Simulation summary

[r2SCAN+D3(BJ)] monoclinic AgAuS (#11), -1% biaxial strain in the (100) plane: energy relative to the unstrained cell = 0.972 meV/atom, mean in-plane stress, positive in tension = -0.729 GPa
[MACE-MPA-0 (machine-learned potential)] rhombohedral TcAgF6 (#148): bulk modulus = 9 GPa
[SevenNet-l3i5 (machine-learned potential)] tetragonal AgSbF4 (#123): shear modulus (Hill average) = 18.06 GPa, Young's modulus (Hill average) = 49.68 GPa, elastic constant C11 = 115.4 GPa, elastic constant C12 = 60.62 GPa, elastic constant C13 = 40.90 GPa, elastic constant C33 = 92.38 GPa
[r²SCAN] Li2NaTaS4 (P-42m), +1.5% biaxial strain in the (001) plane: energy relative to the unstrained cell = 1.305 meV/atom, mean in-plane stress, positive in tension = 0.426 GPa
[rVV10] monoclinic SbNS2F6 (#12), at 3 GPa: lowest optical phonon at the zone centre (negative if imaginary) = 68.41 cm⁻¹
[EAM (force field)] monoclinic Fe2CoPt6Ni3 (#12): transverse speed of sound in a polycrystal = 1.857 km/s, elastic Debye temperature = 267.4 K
[r2SCAN+rVV10] monoclinic ordered Zr0.5Hf0.5SeTe (#10): density of states within about 0.2 eV of the Fermi level = 0.093 states/eV per atom
[DFT-LDA] γ-MoC, -1% biaxial strain in the (0001) plane: density of states within about 0.2 eV of the Fermi level = 0.204 states/eV per atom, mean Fermi velocity = 5.796 10⁵ m/s, energy relative to the unstrained cell = 5.407 meV/atom, mean in-plane stress, positive in tension = -8.861 GPa
[PBEsol+SOC] monoclinic Nb2Co3Pd (#5) (remark: doubtful: the cell and its end members may not have kept one structure): energy of mixing from NbPd2 and NbCo2 in the Immm structure = 65.89 meV/atom
[PET-OMat-S (machine-learned potential)] tetragonal CrMoIr8 (#83) (remark: without LO-TO splitting): top optical phonon = 230 cm⁻¹
[r²SCAN] cubic MgIrRhAl (#216): density of states within about 0.2 eV of the Fermi level = 0.242 states/eV per atom, mean Fermi velocity = 10.13 10⁵ m/s, Drude plasma energy (mean over directions) = 6.803 eV, resistivity times mean free path, ρλ (mean over directions) = 10.67 10⁻¹⁶ Ω m²
[PBEsol+DMFT] TaNbAs2P2 (Cm): largest lasting moment of a d shell in the paramagnet = 0.000 μB, largest instantaneous moment of a d shell = 1.702 μB, mass enhancement of the quasiparticles = 1.027
[SevenNet-0 (machine-learned potential)] tetragonal LaRu2GeP (#107), +2% biaxial strain in the (001) plane, other dimensions held: energy relative to the unstrained cell = 14.45 meV/atom, mean in-plane stress, positive in tension = 5.984 GPa
[HSE] cubic CdSnF6 (#225), at 16 GPa: theoretical smallest direct gap = 6.103 eV
[r²SCAN] triclinic Na2ScInI4Br2 (#2): theoretical smallest direct gap = 2.114 eV
[r²SCAN] cubic In8Bi7P (#216): highest zone-centre vibration of the computed cell = 244.2 cm⁻¹, energy of mixing from InP and InBi in the F-43m structure = 35.41 meV/atom
[PBEsol+DMFT] tetragonal Na2MoF5 (#123) (remark: not the ground state): theoretical band gap = 2.62 eV
[MACE-MPA-0 (machine-learned potential)] orthorhombic BaPb2O3 (#71): lowest optical phonon at the zone centre (negative if imaginary) = -214.4 cm⁻¹
[DD-RSH-CAM] orthorhombic MgCd2Zn3S6 (#25): theoretical smallest direct gap = 3.501 eV
[HSE06+D3] rhombohedral BaSb2O4 (#166): lowest optical phonon at the zone centre (negative if imaginary) = 54.55 cm⁻¹
[GGA-PBEsol] cubic ordered Ta0.5Nb0.5Al2 (#216): lowest optical phonon at the zone centre (negative if imaginary) = 115.2 cm⁻¹, electron-phonon coupling constant λ = 0.634, electrons' mean free path at 300 K = 3.989 nm
[r²SCAN] orthorhombic NaTlSeTe (#24): volume = 35.5 Å³ per atom
[HSE] Ti4GaSn (P-6m2): bulk modulus = 131 GPa
[HSE] monoclinic PbCdSn2Se4 (#10), +1.5% uniaxial strain along [100], other dimensions held: energy relative to the unstrained cell = 1.411 meV/atom, uniaxial stress, positive in tension = 1.192 GPa
[GGA-PBEsol] hexagonal Ba2Zn2SnAs (#187) (remark: without LO-TO splitting): top optical phonon = 202 cm⁻¹
[GGA-PBEsol] In3Al3PN5 (P3m1): density of states within about 0.4 eV of the Fermi level = 0.146 states/eV per atom, shear modulus (Hill average) = 50.24 GPa, Young's modulus (Hill average) = 134.0 GPa, elastic constant C11 = 198.3 GPa, elastic constant C12 = 79.54 GPa, elastic constant C13 = 102.7 GPa
[r²SCAN] Cu2ZnGeTe4 (I-42m), -4.5% uniaxial strain along [110], other dimensions held (remark: without LO-TO splitting): top optical phonon = 236 cm⁻¹
[r2SCAN+rVV10] MnRh (Pm-3m), +0.8% biaxial strain in the (110) plane: density of states within about 0.2 eV of the Fermi level = 0.852 states/eV per atom, mean Fermi velocity = 3.907 10⁵ m/s, spin polarisation near the Fermi level = 68.68 %, largest spin moment on one atom = 3.711 μB, energy relative to the unstrained cell = 1.937 meV/atom, mean in-plane stress, positive in tension = 2.718 GPa [observed: unstrained MnRh (tetragonal CuAu (L1_0) type, P4/mmm): ordered moment = 2.3 μB (for Mn, 77 K, neutron diffraction)]
[BLYP] tetragonal VPd2Cu (#139) (remark: doubtful: it includes the strain energy of another functional's geometry): energy of formation = -0.11 eV per atom
[evGW@r2SCAN] monoclinic Ba2HgO2Cl2 (#12), on the lattice of Sr2HgO2Cl2: theoretical smallest direct gap = 6.493 eV
[r²SCAN] trigonal BaNaMg2In2 (#164), on the lattice of BaCaMg2In2: resistivity at 300 K = 46.2 μΩ cm
[MACE-MPA-0 (machine-learned potential)] Ti4CO (P2/m), on the lattice of Zr4CO: lowest optical phonon at the zone centre (negative if imaginary) = 127.7 cm⁻¹